Calculated properties

compound & symmetry & system & theory & remark & result \\
\hline
wurtzite AlN & P63mc & C on N's site, charge 0, spin 1/2, about Cs symmetry, nucleus: N with 4 Al at 1.89 to 1.92 Å, 3.08 Å from the atom with the most spin & hybrid DFT (HSE06) & - & isotropic part of the nitrogen-14 hyperfine tensor 7.61 MHz; ¹⁴N anisotropic hyperfine constant b (A∥ = a + 2b) 3.36 MHz; ¹⁴N nuclear quadrupole coupling constant 0.46 MHz; EFG asymmetry parameter η 0.33; spin density integrated over the atom's Voronoi cell 0.061 electrons; integrated s spin density inside the atomic PAW sphere 0.003 electrons \\
β-silicon nitride & P63/m & vacancy–Si complex (v_N–Si_N), charge -1, spin 1/2, on the N site with 3 Si at a mean 1.74 Å and the N site with 3 Si at a mean 1.74 Å, about C1 symmetry, nucleus: N with 3 Si at 1.72 to 1.77 Å, 1.77 Å from the atom with the most spin & DD-PBE0 on HSE06 geometries & this charge is never the stable one & isotropic part of the nitrogen-14 hyperfine tensor 18.1 MHz; ¹⁴N anisotropic hyperfine constant b (A∥ = a + 2b) 3.24 MHz; ¹⁴N nuclear quadrupole coupling constant -2.19 MHz; spin density integrated over the atom's Voronoi cell 0.067 electrons \\